DFT results

crystal  symmetry  system  functional  result
HgO6Sb2  #162  -  r²SCAN  r2SCAN high-frequency relative permittivity 4.41
Cl3Ge2I  #11  -  HSE06  computed bandgap energy 2.93 eV
Zn3PI3  P31  temperature: 300  Boltzmann equation in r²SCAN+rVV10  lattice thermal conductivity (κxx + κyy + κzz)/3 at 300 K (r2SCAN, BTE) 1.29 W/(m K); κ_lat along the lowest-conductivity axis (T = 300 K, BTE, r²SCAN) 1.20 W/(m K); κph anisotropy ratio (max/min, 300 K, r2SCAN-BTE) 1.11; average frequency-normalised phonon broadening at 300 K from r2SCAN including dispersion interactions 2.3 %; proportion of κ_lat due to interband phonon tunnelling at 300 K (r2SCAN with vdW interactions) 10 %
AsCl6Nb3  #174  -  r²SCAN+rVV10  magnetic moment per atom 0.00 μB per atom
NaO6P2Rb  #1  -  mBJ  computed Eg (mBJ) 8.35 eV
AlCuHgSe3  #8  -  r²SCAN  average electron effective mass 0.09 m0
LuSbSc  #129  -  r²SCAN+rVV10, from the Fermi surface  mean plasma energy ħω_p 3.14 eV
AlIr2Mg  #225  -  r²SCAN  E_form -0.77 eV per atom
LaGe  Cmcm  -  r²SCAN  average volume per atom 27.0 A^3/atom
ZrSnO4  Pnc2  -  r²SCAN  electronic dielectric constant 4.42; min. optical phonon freq. (Γ point) 128 1/cm; wavenumber of the highest vibrational mode at the Brillouin zone center with TO–LO splitting 770 1/cm
ScAlBr6  P312  -  r²SCAN+rVV10  average volume per atom 28.7 A^3/atom
Sr2H3I  P-3m1  -  r²SCAN+rVV10  pressure dependence of the mean index of refraction d⟨n⟩/dP 14.97 10⁻³ per GPa; maximum stress-optic constant C 14.84 per TPa; maximum acousto-optic figure of merit M2 for longitudinal waves 10.81 10⁻¹⁵ s³/kg; max. Brillouin FOM (n⁷p²/ρv) 293 10⁻⁹ m² s/kg